| Crystal | Symmetry | Case | Theory | Result |
|---|---|---|---|---|
| trigonal In3SnPSe3 | No. 156 | - | r2SCAN with independent particles and HSE06's gap | spread of the onset of absorption between polarisations 0.86 eV |
| tetragonal SrCu2O2 | No. 141 | gap: HSE06, wavelength: 589, thickness: 500 | r2SCAN with independent particles and HSE06's gap | spread of the onset of absorption between polarisations 0.14 eV; absorption coefficient at 589 nm 0.00 per μm; limiting solar efficiency of a film 500 nm thick 2.8 %; electronic permittivity by independent particles 4.96; Abbe number 11.9 |
| CaHF | Pnma | gap: HSE06, wavelength: 589, thickness: 500 | r2SCAN+rVV10 with independent particles and HSE06's gap | spread of the onset of absorption between polarisations 0.27 eV; absorption coefficient at 589 nm 0.00 per μm; electronic permittivity by independent particles 2.90; Abbe number 33.7 |
| Rb2Ge2O5 | R32 | gap: HSE06, wavelength: 589, thickness: 500 | r2SCAN+rVV10 with independent particles and HSE06's gap | spread of the onset of absorption between polarisations 0.57 eV; absorption coefficient at 589 nm 0.00 per μm; limiting solar efficiency of a film 500 nm thick 0.0 %; electronic permittivity by independent particles 2.54; Abbe number 48.7 |
| monoclinic Cs2Sn2BrCl5 | No. 14 | gap: HSE06, wavelength: 589, thickness: 500 | r2SCAN+rVV10 with independent particles and HSE06's gap | spread of the onset of absorption between polarisations 0.33 eV; absorption coefficient at 589 nm 0.00 per μm; limiting solar efficiency of a film 500 nm thick 2.5 %; electronic permittivity by independent particles 3.73; Abbe number 12.0 |
| trigonal Cd3Ti4S8Cl6 | No. 147 | - | r2SCAN+D4 with independent particles and HSE06's gap | spread of the onset of absorption between polarisations 1.22 eV |
| monoclinic SbI | No. 12 | - | r2SCAN with independent particles and HSE06's gap | spread of the onset of absorption between polarisations 0.55 eV |
| tetragonal (PCl4)(SeCl5) | No. 129 | - | r2SCAN+D4 with independent particles and HSE06's gap | spread of the onset of absorption between polarisations 0.04 eV |
| monoclinic Y2O2(O2) | No. 12 | gap: HSE06, wavelength: 589, thickness: 500 | r2SCAN+rVV10 with independent particles and HSE06's gap | spread of the onset of absorption between polarisations 0.07 eV; absorption coefficient at 589 nm 0.00 per μm; electronic permittivity by independent particles 3.67; Abbe number 48.1 |
| WB2O6 | Cm | gap: HSE06, wavelength: 589, thickness: 500 | r2SCAN with independent particles and HSE06's gap | spread of the onset of absorption between polarisations 0.31 eV; absorption coefficient at 589 nm 0.00 per μm; electronic permittivity by independent particles 3.09; Abbe number 25.1 |
| monoclinic Zr2SnO5 | No. 14 | gap: G0W0, wavelength: 589, thickness: 500 | r2SCAN with independent particles and G0W0's gap | spread of the onset of absorption between polarisations 0.02 eV; absorption coefficient at 589 nm 0.00 per μm; electronic permittivity by independent particles 5.11; Abbe number 17.8 |
| cubic CdInBr3 | No. 221 | gap: HSE06, wavelength: 589, thickness: 500 | r2SCAN with independent particles and HSE06's gap | spread of the onset of absorption between polarisations 0.00 eV; absorption coefficient at 589 nm 0.00 per μm; limiting solar efficiency of a film 500 nm thick 5.3 %; electronic permittivity by independent particles 4.41 |
| orthorhombic Cs7S4I8 | No. 21 | gap: own, wavelength: 589, thickness: 500 | r2SCAN+rVV10 with independent particles and r2SCAN+rVV10's gap | spread of the onset of absorption between polarisations 0.32 eV; absorption coefficient at 589 nm 0.01 per μm; limiting solar efficiency of a film 500 nm thick 8.7 %; electronic permittivity by independent particles 3.91 |
| ZnAl2S4 | R-3m | gap: HSE06, wavelength: 589, thickness: 500 | r2SCAN with independent particles and HSE06's gap | spread of the onset of absorption between polarisations 0.59 eV; absorption coefficient at 589 nm 0.00 per μm; limiting solar efficiency of a film 500 nm thick 1.1 %; electronic permittivity by independent particles 5.12 |
| hexagonal LaMgSnH | No. 187 | - | an independent-particle absorption spectrum (r2SCAN, shifted to G0W0's gap) | spread of the onset of absorption between polarisations 0.12 eV; limiting solar efficiency of a film 500 nm thick 13.8 %; absorption coefficient at 1064 nm 0.71 per μm; birefringence at 1064 nm 0.233; refractive index at 1064 nm 4.98; calculated height of the onset of absorption above the band gap 0.66 eV |
| rhombohedral SnP2Se6 | No. 146 | - | r2SCAN with independent particles and HSE06's gap | spread of the onset of absorption between polarisations 0.22 eV |
| rhombohedral HfZrO2Se2 | No. 146 | gap: G0W0, wavelength: 589, thickness: 500 | r2SCAN with independent particles and G0W0's gap | spread of the onset of absorption between polarisations 0.01 eV; absorption coefficient at 589 nm 0.00 per μm; electronic permittivity by independent particles 7.16; Abbe number 16.1 |
| monoclinic TaNbTe2I2 | No. 8 | gap: HSE06, wavelength: 1064, thickness: 500 | r2SCAN+rVV10 with independent particles and HSE06's gap | spread of the onset of absorption between polarisations 0.00 eV; electronic permittivity by independent particles 12.29 |